First-principles data

rock-salt BaO (Fm-3m), at 2 GPa | LDA | one-third of the trace of the high-frequency dielectric tensor 4.305 | long-wavelength index of refraction (isotropic average) 2.075 | optical anisotropy Δn (n_e − n_o) 0.000; vs expt.: BaO (Fm-3m) at ambient pressure: refractive index = 1.98 (at 589.3 nm, 293 K); BaO (rocksalt, Fm-3m) at ambient pressure: electronic permittivity = 3.83
Cs2KRbPt2C4 (Cm) | GGA-PBEsol (remark: doubtful) | one-third of the trace of the high-frequency dielectric tensor 7.260 | long-wavelength index of refraction (isotropic average) 2.694
lanthanum sesquioxide (Pnma) | GGA-PBEsol | one-third of the trace of the high-frequency dielectric tensor 5.186 | long-wavelength index of refraction (isotropic average) 2.277; vs expt.: La2O3 (P-3m1): electronic permittivity = 4 (refractive index squared), refractive index = 1.89 (at 2000 nm)
Mg3BeTe4 (P-43m) | r²SCAN+D3(BJ)-ATM | one-third of the trace of the high-frequency dielectric tensor 5.445 | long-wavelength index of refraction (isotropic average) 2.333 | optical anisotropy Δn (n_e − n_o) 0.000
CsRbZnSe (F-43m) | r²SCAN | one-third of the trace of the high-frequency dielectric tensor 5.757 | long-wavelength index of refraction (isotropic average) 2.399 | optical anisotropy Δn (n_e − n_o) 0.000
Ag2H6N2IBr (Pm) | AM05 | one-third of the trace of the high-frequency dielectric tensor 3.864 | long-wavelength index of refraction (isotropic average) 1.966
ordered CsAlSe0.5S1.5 (Pm) | GGA-PBEsol | one-third of the trace of the high-frequency dielectric tensor 3.429 | long-wavelength index of refraction (isotropic average) 1.852
NbLa2AsO8 (I-4m2) | GGA-PBEsol | one-third of the trace of the high-frequency dielectric tensor 3.865 | long-wavelength index of refraction (isotropic average) 1.966 | optical anisotropy Δn (n_e − n_o) 0.167